DFT results

amorphous InGaZnO4 of low density (4.75 g/cm³), O atom (bonded to 1 In, 1 Ga and 1 Zn at 1.83 to 2.04 Å), defect-free, quenched sample 3 by LAK on r2SCAN geometries (remark: such values missed their lab check; a learned potential made the glass) -> quadrupole coupling C_Q of ¹⁷O 4.68 MHz